Simulation summary

Rh2PdSb [I4/mmm]; PBEsol; density of states within about 0.4 eV of the Fermi level: 0.944 states/eV per atom